First-principles data

crystal  space group  system  functional  remark  ΔE<sub>sub</sub> [eV]
CrH2  Fm-3m  Hf substituting for Cr, 1 in 8  PBE  not the ground state  -1.57
tetragonal WSi<sub>2</sub>  -  tantalum-for-tungsten substitution, site fraction 1/9  MACE-MPA-0 (machine-learned potential)  -  -0.15
Cu2 In1 O4 Sc1  P2/m, monoclinic  cadmium-for-indium substitution, site fraction 1/4  PBE  doubtful: it includes the strain energy of another functional's geometry  1.55
TiPt3Si4  Pm  Ga substituting for Si (site 2 of 4), 1 in 16  r²SCAN+SOC  doubtful: it includes the strain energy of another functional's geometry  -0.08
Cd2 Ge1 O6 Si1  R3, rhombohedral  gallium-for-silicon substitution, site fraction 1/4  r2SCAN  -  4.53
GeSb2S4  R3m  Pb substituting for Sb (site 1 of 2), 1 in 8  LDA  -  -0.62
Ba3TaTi2O9  P-3m1  N substituting for O (next to 2 Ti), 1 in 18  r2SCAN  doubtful: it includes the strain energy of another functional's geometry  3.21
Sb4 Se3 Te3  P-1, triclinic  germanium-for-antimony substitution (next to 2 Se and 4 Te), site fraction 1/12  PBE+D3(BJ)  -  0.12